- Au$_2$PdSb$_4$ (C2/m), 197Au Mössbauer spectrum: r²SCAN Mössbauer quadrupole splitting of gold 0.98 mm/s, principal component of the electric field gradient at the gold site 8.81 ×10²¹ V/m², η$_Q$(Au) 0.57
- Au$_2$SnSr$_2$ (Immm), 197Au Mössbauer spectrum: r²SCAN Mössbauer quadrupole splitting of gold 3.97 mm/s, principal component of the electric field gradient at the gold site 37.3 ×10²¹ V/m², η$_Q$(Au) 0.13
- GeIrLaSi (Cmcm), 193Ir Mössbauer spectrum: r²SCAN Mössbauer quadrupole splitting of iridium -0.25 mm/s, principal component of the electric field gradient at the iridium site -1.58 ×10²¹ V/m², η$_Q$(Ir) 0.40
- AuPdZn$_5$ (P4/mmm), 197Au Mössbauer spectrum: r²SCAN Mössbauer quadrupole splitting of gold 2.05 mm/s, principal component of the electric field gradient at the gold site 19.3 ×10²¹ V/m², η$_Q$(Au) 0.00
- AuCsO$_8$S$_2$ (P2$_1$/c), 197Au Mössbauer spectrum: r²SCAN Mössbauer quadrupole splitting of gold 0.27 mm/s, principal component of the electric field gradient at the gold site 2.32 ×10²¹ V/m², η$_Q$(Au) 0.71
- Ti2IrSe6 (C2/m), 193Ir Mössbauer spectrum: r²SCAN+rVV10 Mössbauer quadrupole splitting of iridium 1.92 mm/s, principal component of the electric field gradient at the iridium site 12.4 ×10²¹ V/m², η$_Q$(Ir) 0.11
- Ir$_2$Mn$_2$Rh$_3$ (C2/m), 193Ir Mössbauer spectrum: r²SCAN Mössbauer quadrupole splitting of iridium 0.21 mm/s, principal component of the electric field gradient at the iridium site 1.30 ×10²¹ V/m², η$_Q$(Ir) 0.50
- Au$_2$Pd$_2$Ta (C2/m), 197Au Mössbauer spectrum: r²SCAN Mössbauer quadrupole splitting of gold -0.75 mm/s, principal component of the electric field gradient at the gold site -6.14 ×10²¹ V/m², η$_Q$(Au) 0.96
- La2AuSb (Cmcm), 197Au Mössbauer spectrum: r²SCAN+rVV10 Mössbauer quadrupole splitting of gold 2.06 mm/s, principal component of the electric field gradient at the gold site 19.3 ×10²¹ V/m², η$_Q$(Au) 0.19
- Ir$_2$Sn$_3$ (P6$_3$/mmc), 193Ir Mössbauer spectrum: r²SCAN Mössbauer quadrupole splitting of iridium -3.36 mm/s, principal component of the electric field gradient at the iridium site -21.8 ×10²¹ V/m², η$_Q$(Ir) 0.00
- AuBe (P2$_1$3), 197Au Mössbauer spectrum: r²SCAN Mössbauer quadrupole splitting of gold -0.51 mm/s, principal component of the electric field gradient at the gold site -4.78 ×10²¹ V/m², η$_Q$(Au) 0.00
- Ag$_6$AuSb (P$\bar{1}$), 197Au Mössbauer spectrum: r²SCAN Mössbauer quadrupole splitting of gold 1.53 mm/s, principal component of the electric field gradient at the gold site 14.4 ×10²¹ V/m², η$_Q$(Au) 0.04